Simulation summary

Ba4IrO6 (space group R-3c) was studied in DFT-HSE06, where its theoretical band gap equals 1.56 eV.
AlNa$_5$O$_4$ (space group Pbca) was studied in DFT-HSE06, where its theoretical band gap equals 4.17 eV.
Within DFT-r2SCAN, AuZrHf$_2$N (space group P4/mmm) is found to have a theoretical band gap of 0.00 eV.
Within DFT-HSE06, GeOSe (space group C2) is found to have a theoretical band gap of 2.62 eV.
Within DFT-r2SCAN, Pt$_4$Mg$_3$Sc (space group Pmma) is found to have a theoretical band gap of 0.00 eV.
CuSeS (space group Pmn21) was studied in DFT-HSE06, where its theoretical band gap equals 0.00 eV. In experiments on CuSeS (phase not stated), the band gap is 0 eV (a metal, no gap).
U$_3$MgK$_4$N$_8$ (space group R-3m) was studied in DFT-HSE06, where its theoretical band gap equals 2.58 eV.
TiSr$_2$BaO$_5$ (space group Immm) was studied in DFT-HSE06, where its theoretical band gap equals 4.31 eV.